Calculations on an O atom (neighbours Ga at 1.89 Å (which has 4 O), In at 2.22 Å (5 O), In at 2.23 Å (5 O), In at 2.44 Å (6 O); 1.75 Å from the defect) at an O vacancy (charge +2; the missing O was bonded to 2 In and 1 Ga; nearest metals Ga at 2.0 Å, In at 2.0 Å, In at 2.9 Å, In at 3.4 Å and Ga at 3.5 Å) in amorphous phase of In-Ga-Zn-O with 1:2:1 cation stoichiometry (broadening of 1 eV, energy axis shifted so the ZnO peak matches experiment) with r²SCAN with half a core hole (remark: such values missed their lab check; a learned potential made the glass; includes a lasting rearrangement of the glass) yield an onset energy of the oxygen K-edge NEXAFS spectrum at the 0.25 Mb level of 531.78 eV, a center of mass of the O K-edge XAS spectrum between 528 and 548 eV of 538.29 eV, a photon energy of the 1st of 2 absorption maxima at the oxygen K edge of 533.3 eV and an energy of the 2nd of 2 maxima in the oxygen K-edge X-ray absorption spectrum of 536.6 eV. Calculations on the reaction N-SiH(NMe2)2* + NH3 → N-SiH(NH2)(NMe2)* + HNMe2 (co-reactant's ligand exchange; following N-H* + SiH(NMe2)3 → N-SiH(NMe2)2* + HNMe2; the grafted Si is bonded to one NH of the surface) on beta-Si3N4 (0001) surface, 6.0 NH2/nm² + 6.0 NH/nm² (in-plane supercell area 1.50 nm²) with transition-state theory on rev-vdW-DF2//r²SCAN+rVV10 (remark: r2SCAN+rVV10 missed its lab check on barriers) yield a log10 of the reaction rate per free site in s⁻¹ from the gas at 1 Torr and 100 °C of -15.3, a log10 of the reaction rate per free site in s⁻¹ from the gas at 1 Torr and 200 °C of -11.8, a log10 of the reaction rate per free site in s⁻¹ from the gas at 1 Torr and 300 °C of -9.5, a log10 of the reaction rate per free site in s⁻¹ from the gas at 1 Torr and 400 °C of -7.8, a log10 of the rate coefficient in s⁻¹ for crossing the barrier out of the adsorbed state at 100 °C of -9.3 and a log10 of the rate coefficient in s⁻¹ for crossing the barrier out of the adsorbed state at 200 °C of -5.0. With DD-PBE0 + transition-state theory with r²SCAN prefactors, we obtain for hydrogen interstitial defect in a-In-Zn-O, In/Zn = 1/2 (average over sites) (remark: a learned potential made the glass; not checked against measurements; only 5 of 28 sites gave a value; in r2SCAN it would probably ionise first at some sites; a larger cell would probably lower r2SCAN's barrier at most sites) a log10 of the hop rate (s⁻¹) for the lowest-barrier jump of metal-bound H to form a hydroxyl, charge state -1, 100 °C of 0.0, a log10 of the hop rate (s⁻¹) for the lowest-barrier jump of metal-bound H to form a hydroxyl, charge state -1, 250 °C of 3.8 and a log10 of the hop rate (s⁻¹) for the lowest-barrier jump of metal-bound H to form a hydroxyl, charge state -1, 400 °C of 5.9. Calculations on the reaction O-H* + Ru(EtCp)(dmpd) → O-Ru(EtCp)* + Hdmpd (Ru(EtCp)(dmpd) = (2,4-dimethylpentadienyl)(ethylcyclopentadienyl)ruthenium) on methylated amorphous SiO2 (a model of SiOCH), with 2.8 Si-CH3 and 1.4 OH per nm² (1.45 nm² cell, gas at 10 Pa) with transition-state theory on rev-vdW-DF2//r²SCAN+rVV10 (remark: this method missed its lab check on sticking probabilities; one patch of a glass that a learned potential made; the saddle may be that of another motion; the slab may have a lower form) yield an Arrhenius E_a of the reaction from the adsorbed state at 250 °C of 1.26 eV, a log10(k/s⁻¹) from the adsorbed state at 250 °C of 0.9, a common logarithm of the rate coefficient for the reverse process (per second) at 250 °C of 4.4 and a log10 of the site-normalized forward reaction rate in s⁻¹ at 250 °C, treating the reaction as irreversible of -6.4. With r²SCAN+rVV10, we obtain for the reaction Si3H8(g) + H* → SiH3* + Si2H6(g) (exchange with a surface group; the two bonds swap partners) at a surface Ge atom on Ge(111) surface covered with adsorbed hydrogen (in-plane supercell area 1.25 nm²) a zero-point energy correction to the activation energy from the adsorbed state of -0.04 eV, a ZPE(TS) − ZPE(separated reactants) of -0.01 eV, a ΔE_ZPE of adsorption, prior to reaction of 0.03 eV and a ZPE(separated products) − ZPE(separated reactants) of 0.00 eV. With HSE06-D3(BJ)//r²SCAN+rVV10, we obtain for the etch step (*NH)(*O)SiF2 + HF(g) + H2O(g) → (*O)SiF3···*NH2 + H2O(g) (HF adding across the Si-N back bond, with H2O as the proton's relay; once the site has reacted with 1 HF) on amorphous Si2N2O surface with 1.7 NH2/nm², 3.4 OH/nm² and 3.4 NH/nm² (initial-state bond distances at the Si site: 1.58 and 1.60 Å to F, 1.62 Å to O, 1.68 Å to N, surface cell of 1.18 nm²) (remark: not checked against measurements; one patch of a glass that a learned potential made; one site of one small amorphous model; the surface is metastable, as it has a lower form) a ΔE_ads of the co-adsorbed reactant pair (negative if favorable) of -1.23 eV. Calculations on an O atom (bonded to 3 In; 3.04 Å from the defect) at an O vacancy (charge +2; the missing O was bonded to 4 In; nearest metals In at 2.1 Å, In at 2.2 Å, In at 2.9 Å, In at 3.0 Å and In at 3.9 Å) in In2O3 in the amorphous phase with HSE06 on r²SCAN geometries (remark: such values missed their lab check; a learned potential made the glass) yield a C_Q (e²qQ/h) of ¹⁷O of 5.63 MHz. Calculations on the gas-phase dissociation α-terpinene⁺ → C9H13⁺ (SMILES C[CH]C1=CC=C(C)CC1) + CH3 (parent molecule: 1-isopropyl-4-methyl-1,3-cyclohexadiene) with ωB97M-V//ωB97X-D3(BJ) (remark: not checked against measurements) yield a dissociation energy at 0 K of 1.84 eV.